DFT results

r²SCAN gives a Si dangling bond (backed by three C) near the interface of SiO2 on the polar faces of 4H-SiC (0.8 Å into the 4H-SiC from interface 1, the Si face, (0001), of 4H-SiC against SiO2, total charge 0, reaction: Si-H → bare Si + H in a nearby bond) (remark: one path at one site in one model; the bonds that change differ from those named; the reactants have a lower arrangement; a lower spin state wasn't relaxed; only H's modes are counted, with one too many at the saddle; the same calculation in HSE06 missed its lab check) a vibrational zero-point term in the forward activation barrier for ¹H of -0.032 eV, a ΔE_ZPE‡ (forward, D) of -0.022 eV, a change in reverse barrier height due to zero-point energy, H case of -0.019 eV, a zero-point correction to the reverse barrier with deuterium of -0.013 eV, a ΔZPE of reaction for H of -0.013 eV and a zero-point vibrational energy (ZPVE) correction to the energy of reaction, deuterium case of -0.009 eV.

PBEsol on rescaled r2SCAN geometries gives H bound to the C vacancy in Ta2C [P-3m1, No. 164] (remark: not checked against measurements) a log10 of the vacancy concentration per host atom required to trap 50% of the H at 100 °C of -6.0, a log10 of the vacancy concentration per host atom required to trap 50% of the H at 400 °C of -3.5 and a log10 of the vacancy concentration per host atom required to trap 50% of the H at 800 °C of -2.4.

r2SCAN+rVV10 gives the band of the bend of OH bonded to two Hf (mixed with the skeletal bend at OH bonded to two Hf; symmetric Hf-O stretch of OH bonded to two Hf; the 5th highest in wavenumber of 5 such; 2 modes per cell) at the reacting site after the step O-H* + HfCl4 → O-HfCl3* + HCl on hydroxylated monoclinic HfO2(-111), with 2.3 terminal OH and 2.3 bridging OH per nm² (1.3 nm² cell) (remark: such values missed their lab check in r2SCAN+rVV10; the product may have lower forms; less sure, as it couples to atoms that were held) a harmonic freq. (intensity-weighted avg.) of 489 cm-1 and a harmonic frequency of the deuterated isotopologue (D replacing H) of 445 cm-1.

transition-state theory on r2SCAN+rVV10 predicts that the reaction NMe3 → C3H8N* + H* (by C-H scission, on the surface's metal atoms; NMe3 = trimethylamine) on pristine (100) surface of TiN (1.16 nm² cell, gas at 10 Pa) (remark: this method missed its lab check on sticking probabilities) has an Arrhenius parameter Ea for the rate constant from the adsorbed state at 250 °C of 1.73 eV, a log₁₀ of the Arrhenius prefactor for the surface reaction starting from the adsorbed state, in s⁻¹, at 250 °C of 12.5, a lg(k/s⁻¹) for the reaction starting from the adsorbed state, 250 °C of -4.2, a log10 of the rate constant of the reverse reaction in s⁻¹ at 250 °C of 1.8 and a log10 of the reactive sticking probability at 250 °C of -11.5.

rev-vdW-DF2 gives a single B dopant replacing a host atom 2.2 Å under the Nb(110) surface a vertical offset of B above the highest atoms of the clean substrate of -2.73 Å, a shift of B from its lattice site of 0.70 Å, a minimum B–Nb interatomic distance of 2.27 Å, a Bader effective charge of B of -1.18 e and a maximum atomic displacement d_max in the host of 1.19 Å.

PBE0-D3(BJ)/SMD//B3LYP-D4 gives the aqueous cleavage of the Si-H bond of Si(SiH3)3-H (a cluster model of silicon) by OH⁻ (3 further explicit waters, etchant at 1 mol/L, associative path) (remark: this method missed its lab check; the change with temperature is unreliable) a decadic logarithm of the Eyring–Polanyi rate per bond in s⁻¹ at 80 °C with etchant at 1 mol dm⁻³ of 1.0.

scalar-relativistic Hartree-Fock gives an isolated system of one neutral iridium atom and one neutral platinum atom (lowest electronic state found, head-on collision, by centre-of-mass energy) (remark: not checked against measurements) a closest-approach distance at 1000 eV of 0.779 Å and a closest-approach distance at 3000 eV of 0.589 Å.

ωB97M-V//ωB97X-D3(BJ) predicts that the gas-phase dissociation YH(NHMe)2⁻ → Y(NHMe)2 + H⁻ (remark: not checked against measurements) has an energy change on dissociation at 0 K of 2.66 eV.

HSE06 predicts that the Zn_Si–Zn_Si complex in c-Si (charge 0, spin 1, about D3d symmetry, nucleus: Si with 4 Si at 2.36 Å, 4.42 Å from the atom with the most spin, mean of 6 alike) (remark: the ground state is unsure; probably depends on the cell's size) has a net unpaired spin inside the atomic Voronoi polyhedron of 0.002 electrons and a p contribution to the site's PAW-sphere spin magnetisation of 0.001 electrons.

PBE0-D3(BJ)//ωB97X-D3(BJ) gives gaseous NiOF (name: fluorooxonickel) (remark: the doublet is spin-contaminated, so the true gap may differ much) an electronic energy of the S = 1/2 state relative to the S = 3/2 state of 0.37 eV.

transition-state theory on ωB97M-V//r2SCAN+rVV10 gives the reaction AlMe3 → AlMe2* + Me* (AlMe3 = trimethylaluminium) at a full inhibitor layer of aniline (bound by aniline + OH* → C6H6N* + H2O; 4.5 per nm²) on a-Al2O3 (7.2 OH/nm²) (1.11 nm² cell, gas at 10 Pa) (remark: not checked against measurements; from a constrained structure, not a true saddle; one patch of a glass that a learned potential made; the slab has a lower form; with estimated vibrations) a lg(k/s⁻¹) for the reaction starting from the adsorbed state, 250 °C of -3.3.

ωB97M-V//ωB97X-D3(BJ) predicts that dissociative electron ionisation of an isolated CrOBr3 molecule giving neutral CrOBr2, Br⁺ and 2 outgoing electrons (remark: not checked against measurements; unsure, as CCSD(T) disagrees) has a 0 K thermochemical limit for the reaction of 13.05 eV.

RPBE//rev-vdW-DF2 predicts that Rh–ring bond cleavage in adsorbed Rh(cyclo[CCHCHCHCH]) on Rh(111), giving Rh* and cyclo[CCHCHCHCH]* has an activation barrier relative to the adsorbed reactant of 0.88 eV.

r2SCAN+rVV10 gives wurtzite Zn0.67Mg0.33O with uncompensated vacancies on 4.17% of the O sites (stress-free, one quasi-random Zn32Mg16O46 cell, single domain) (remark: this method missed its lab check) a d33 of 15.6 pm/V, a d31 of -6.8 pm/V, a d15 of -9.1 pm/V and an effective d33,f of a film clamped by its substrate, along c of 8.02 pm/V.

scalar-relativistic LDA predicts that an isolated system of one neutral chlorine atom and one neutral bismuth atom (lowest electronic state found, relative to the separate atoms) (remark: not checked against measurements) has an interaction energy at a separation of 0.3 Å of 8212.0 eV, an interaction energy at a separation of 0.35 Å of 5549.0 eV, an interaction energy at a separation of 0.4 Å of 3860.5 eV, an interaction energy at a separation of 0.45 Å of 2752.0 eV, an interaction energy at a separation of 0.5 Å of 2013.8 eV and an interaction energy at a separation of 0.6 Å of 1154.0 eV.

r²SCAN predicts that sodium interstitial in amorphous Si2N2O (charge +1, mean over cells) (remark: not checked against measurements; a learned potential made the glass; the guest binds to a flaw of the glass in some cells) has a barrier for 10 Å migration out of its deepest site of 2.44 eV.

GGA-PBEsol predicts that the Si solute atom at the (0001) surface of Ru [P63/mmc, No. 194] (unreconstructed, with the B step (close-packed, with a triangular microfacet), on the vicinal (01-19) surface with terraces 10.5 Å wide on average, between A and B steps in turn, one Si per 8.1 Å of step, with Si in place of a top-layer Ru atom at the step's foot) has a vertical distance above the unrelaxed step edge of -2.10 Å, a Δx from the unrelaxed step edge (+x towards the lower terrace) of 0.87 Å and a minimum Si-Ru distance of 2.51 Å.

HSE06 on r2SCAN+rVV10 geometries gives tellurium-doped o-HfO2 (Pbcn), dopant content 3.12% of cation sites (stress-free, one quasi-random Hf31TeO64 cell) (remark: not checked against measurements) an energy of the highest filled state with respect to the polar Pca2_1 phase's, with the anions as the alignment reference of 0.29 eV and a conduction-band offset relative to the polar Pca21 phase (anion-aligned) of 0.09 eV.

rev-vdW-DF2//r2SCAN+rVV10 gives SiMe3(NMe2) adsorbed on bare amorphous InGaZnO4 (coverage 0.86 per nm², intact) (remark: not checked against measurements; one small patch, and a learned potential made the glass) an adsorption energy, defined as E(adsorbate/surface) − E(surface) − E(free adsorbate) of -1.67 eV.

optB88-vdW//rev-vdW-DF2 predicts that the reaction SiCl3OCH3* → CH3O* + SiCl3* on Si-terminated TaSi2(10-12) (remark: not checked against measurements) has a reaction energy with each species adsorbed separately of -0.69 eV.

r²SCAN predicts that off-center N on the Al site in ZrAl [Cmcm, No. 63] (remark: not checked against measurements; may depend on the cell's size) has a relative formation energy of N (most stable site = 0) under extreme Zr-rich conditions, at which a native defect forms at no energy cost of 1.06 eV, a relative formation energy of N (most stable site = 0) under extreme Al-rich conditions, at which a native defect forms at no energy cost of 2.40 eV and a formation energy relative to the most stable N site, at the midpoint of the chemical potential range of 1.73 eV.

LAK on r2SCAN geometries gives an O atom (bonded to 2 In and 2 Zn; 3.98 Å from the defect) at an O vacancy (charge +2; the missing O was bonded to 2 Ga and 1 Zn; nearest metals Zn at 2.1 Å, Ga at 2.3 Å, Ga at 2.8 Å, Zn at 3.1 Å and In at 3.1 Å) in amorphous phase of In-Ga-Zn-O with 2:1:2 cation stoichiometry (remark: such values missed their lab check; a learned potential made the glass) a ¹⁷O QCC (C_Q) of 1.86 MHz.

LDA predicts that antipolar orthorhombic (Pbca) ZrO2 with Al on 18.8% of the cation sites and compensating vacancies on 4.69% of the O sites (stress-free, one quasi-random Zr26Al6O61 cell) (remark: not checked against measurements) has a shortest edge length of the pseudo-cubic unit cell of 4.958 Å, a pseudocubic lattice parameter bpc, with apc ≤ bpc ≤ cpc of 4.986 Å and a long-axis lattice parameter of the pseudocubic cell of 5.106 Å.

HSE06 on r2SCAN+rVV10 geometries predicts that non-polar orthorhombic (Pbcn) HfO2 with Ca on 3.12% of the cation sites and compensating vacancies on 1.56% of the O sites (clamped to the polar phase's (001) plane at -3% biaxial strain, in its own lowest orientation, one quasi-random Hf31CaO63 cell) (remark: not checked against measurements) has a total energy relative to the ferroelectric orthorhombic (Pca2_1) film of -49.8 meV per formula unit.